beta-Ga2O3 (C2/m), Br on O's site, charge +2, spin 1/2, on the O site with 3 Ga at a mean 1.91 Å, about C1 symmetry, nucleus: Ga with 5 O at 1.90 to 2.07 Å and 1 Br at 2.49 Å, 3.83 Å from the atom with the most spin by DD-PBE0 on HSE06 geometries (remark: this charge is never the stable one) -> quadrupole coupling eQVzz/h of ⁶⁹Ga -9.59 MHz, net spin on the atom (in its Voronoi cell) -0.001 electrons
wurtzite GaN, complex formed by B substituting for Ga and Be substituting for Ga, charge 0, spin 1/2, about Cs symmetry, nucleus: Ga with 4 N at 1.92 to 2.01 Å, 2.01 Å from the atom with the most spin, mean of 2 alike by r2SCAN on HSE06 geometries -> quadrupole coupling eQVzz/h of ⁶⁹Ga 19.2 MHz, net spin on the atom (in its Voronoi cell) -0.008 electrons